Formula; Symmetry; System; lab value; Functional; Remark; Result
Cl6 In1 K2 Tl3; C2; in the unit cell of K2Tl3InBr6; -; DD-RSH-CAM+SOC; -; computed direct band gap 4.747 eV
NaHgPS4; I-4; -; -; DD-RSH-CAM; -; computed direct band gap 4.521 eV
Ag2 Ge1 Hg1 Te4; I-4; ε_biax = +1.5% in the (001) plane; -; B1WC; doubtful: the gap is so narrow that the bands may be crossed or inverted; computed direct band gap 0.106 eV
In4 S1 Se2 Te1; Cm; ε_biax = -4.5% in the (100) plane; -; r2SCAN+D3(BJ); -; computed direct band gap 1.322 eV
Ba1 Hf1 S4 Sr1; P2_1/m; -; -; HSE; -; computed direct band gap 3.431 eV
Ge4 Se3 Sn1 Te2; R3m; -; -; GW (G0W0 from r2SCAN); -; computed direct band gap 0.723 eV
ScCd3AlO6; R3m; at 16 GPa; -; HSE; -; computed direct band gap 2.147 eV
Ag3 S1 Se3 V1; R3m; -; -; DD-r2SCANH; -; computed direct band gap 2.217 eV
ScZnRhO4; Imma; +1.5% biaxial strain in the (100) plane, other dimensions held; -; evGW0@r2SCAN; -; computed direct band gap 2.379 eV
B2 Ga2 In1 P5; R3m; under 1.5 GPa pressure; -; vdW-DF2; -; computed direct band gap 0.481 eV
F2 H1 Tl1; R-3m; +0.5% axial strain in the [0001] direction; -; GLLB-SC; -; computed direct band gap 7.902 eV
Al2 Se1 Sn1; I-42d; in the unit cell of Al2SnTe; -; DSH; -; computed direct band gap 0.881 eV
LaCoH6; R-3m; -; -; r²SCAN; -; computed direct band gap 2.253 eV
Ga2 Hg1 Se1 Te3; P1; -; -; GGA-PBEsol; -; computed direct band gap 0.711 eV
B1 CaO; -; -; smallest direct gap 6.88 eV (NaCl type, single crystal, 2 K, direct gap at X point); HSE; -; computed direct band gap 5.683 eV
Al2 Ga2 N5 Sc1; R3m; (0001) biaxial strain, ε∥ = +1%, ε⊥ = 0; -; SCAN; -; computed direct band gap 2.859 eV
Lu1 Rb1 Se2; R-3m; -; -; r2SCANh; -; computed direct band gap 3.777 eV
Ba1 F6 Ge1; R-3; -; -; GGA-PBEsol; -; computed direct band gap 6.449 eV
Cd2 O6 P1 Y1; R-3; -; -; HISS; -; "computed direct band gap 4.755 eV; direction-averaged hole mass mh (harmonic mean) 2.928 mₑ; VRH shear modulus G 93.98 GPa; E_VRH 245.0 GPa; Poisson's ratio (Hill) 0.303; longitudinal acoustic velocity (polycrystalline average) 7.071 km s⁻¹"
hexagonal WSi2; -; +1% axial strain in the [1-100] direction; -; sX-LDA; -; computed direct band gap 0.855 eV
Pb4SnSTe4; R-3m; -; -; vdW-DF; -; computed direct band gap 0.571 eV
chalcopyrite CuBSe2; -; ε_biax = -1.5% in the (100) plane; -; HSE; -; "computed direct band gap 2.270 eV; strain energy Es 3.637 meV per atom; mean in-plane stress (negative in compression) -2.316 GPa"
Se1 Sr4 Te3; Cmmm; -; -; TASK; -; computed direct band gap 3.114 eV
Bi2 Br1 Cl1 Mg2 S4; Cm; -; -; r2SCAN+D4; -; computed direct band gap 2.842 eV
Ag1 La1 Li2 P2; P-3m1; -3% axial strain in the [0001] direction; -; DFT-LDA; -; computed direct band gap 0.161 eV
Hg1 Mg1 Te2; Pmn2_1; under 1 GPa pressure; -; DD-PBE0; -; computed direct band gap 1.353 eV
Zn3Se2Te; P3m1; -; -; sX-LDA; -; "computed direct band gap 1.321 eV; direction-averaged hole mass mh (harmonic mean) 0.299 mₑ"
Al5 As5 Ga1 Sb1; P3m1; -; -; evGW0@r2SCAN; -; computed direct band gap 1.407 eV
Br4 S4 Ti1 Zr1; C2; -; -; r2SCAN+D3(BJ); -; computed direct band gap 1.283 eV
Hf1 O8 Si1 Zr2; I-42m; under 5 GPa pressure; -; HSE; -; computed direct band gap 6.255 eV
Mg3 S2 Se1; R3m; -; -; HSE; -; computed direct band gap 3.827 eV
Al2 Au2 S1 Se3; C2; -; -; N12-SX; -; computed direct band gap 2.962 eV